## amorphous In-Ga oxide (In:Ga = 2:1), O atom (bonded to 3 In; 3.80 Å from the defect) at interstitial H (charge +1; as a hydroxyl; nearest metals In at 2.5 Å, In at 2.6 Å, Ga at 2.6 Å, In at 2.6 Å and In at 2.7 Å)
r²SCAN results
remark: such values missed their lab check; a learned potential made the glass; the sign means little, as η is near 1
quadrupole coupling C_Q of ¹⁷O: -1.82 MHz
field-gradient asymmetry η: 0.96

## amorphous In-Ga-Zn-O (In:Ga:Zn = 2:2:1), O atom (bonded to 2 In and 1 Ga; 3.13 Å from the defect) at interstitial H (charge -1; as a hydroxyl; nearest metals Zn at 2.4 Å, Zn at 2.5 Å, In at 2.8 Å, In at 2.9 Å and In at 2.9 Å)
LAK on r2SCAN geometries results
remark: such values missed their lab check; a learned potential made the glass; metals trap two of the electrons, and in HSE06 such forms are almost never as stable as charge +1; includes a lasting rearrangement of the glass
quadrupole coupling C_Q of ¹⁷O: 3.69 MHz

## H interstitial in amorphous In-W-O (In:W = 14:1), 156-atom supercell, sample 1, E_F at the CBM, referenced to ½H2
DD-PBE0 results
remark: a learned potential made the glass; the activation energy is too high, to judge by measurements
lowest formation energy plus long-range migration barrier (charge +1): 0.25 eV

## the gas-phase dissociative electron attachment e⁻ + BCl2(NSi2H6) → BCl(NSi2H6)⁻ (rearranged) + Cl
B2GP-PLYP-D3(BJ)//ωB97X-D3(BJ) results
remark: not checked against measurements
thermochemical threshold energy at 0 K: 2.52 eV

## the gas-phase reaction IrCp(chd) + H2 → IrH(chd) + CpH, chd: 1,3-cyclohexadiene
transition-state theory on PBE0-D3(BJ) results
remark: not checked against measurements; the saddle lies below the separated products; oxidative addition wasn't searched
log10 of the rate per molecule in s⁻¹ under 100 Pa of the co-reactant (200 °C): -16.3
log10 of the rate per molecule in s⁻¹ under 100 Pa of the co-reactant (300 °C): -11.6
log10 of the rate per molecule in s⁻¹ under 100 Pa of the co-reactant (400 °C): -8.4

## splitting of RuO3(OH)* into co-products RuO3* and OH* on the (10-15) face of ruthenium
rev-vdW-DF2 results
remark: this method puts whole depositions too far uphill
reaction energy (each species adsorbed separately): -0.67 eV

## c-boron nitride, H_i, most stable geometry for each charge state
r²SCAN results
remark: not checked against measurements
relaxation volume (charge +1, Fermi level at the valence band top): 4.3 Å³
relaxation volume (charge +1, Fermi level at the conduction band bottom): 4.8 Å³
slope of the formation energy with tensile biaxial strain in the (001) plane (charge +1, Fermi level at the valence band top, minimum over orientations): -178 meV/%
slope of the formation energy with tensile biaxial strain in the (001) plane (charge +1, Fermi level at the valence band top, maximum over orientations): -134 meV/%
slope of the formation energy with tensile strain under uniaxial stress along [110] (charge +1, Fermi level at the valence band top, minimum over orientations): -155 meV/%
slope of the formation energy with tensile strain under uniaxial stress along [110] (charge +1, Fermi level at the valence band top, maximum over orientations): -24 meV/%

## interstitial H near the interface of monoclinic HfO2(001) on amorphous SiO2, 5.6 Å into the monoclinic HfO2 from interface 2, bonded to 1 O at charge +1, bonded to 3 Hf at charge -1
HSE results
remark: one site in one model; the H stays a proton, with its electrons on the stack's own atoms; this method missed its lab check
isotropic Hf-177 hyperfine coupling of the atom with the most spin (charge state 0): 20.9 MHz